Calculated properties

gaseous TeMe(OSiMe3)⁻ (doublet, anion of: methyl(trimethylsiloxo)tellurium) was studied in ωB97X-D3(BJ), where its stockholder (Hirshfeld) charge on Te equals -0.17 e, its q_Hirshfeld(CH₃) equals -0.13 e, its q_Hirshfeld(OSiMe3) equals -0.70 e, its spin population (Hirshfeld) of the tellurium atom equals 0.73, its spin population on the CH₃ ligand from Hirshfeld analysis equals 0.04 and its Hirshfeld spin density on the trimethylsiloxo ligand equals 0.23.
A Si atom (bonded to 3 H and N, and to N of the surface) of intact adsorbed trisilylamine on distorted form of the adsorbate-free c-TaN(100) surface (coverage 0.65 × 10¹⁴ cm⁻²) was studied in RPBE ΔSCF on r2SCAN+rVV10 geometries (remark: not checked against measurements; the thin slab distorts; the surface is metastable, as it has a lower form; the slab is probably too thin, so it may be 0.4 eV off; at best metastable, as a reacted form is lower; a bond of the surface opens), where its vacuum-referenced Si 2p3/2 BE shift (adsorbate-free substrate's work function added) from the gas-phase SiH3(NSi2H6) value for Si with bonds to 3 H and N equals -2.06 eV.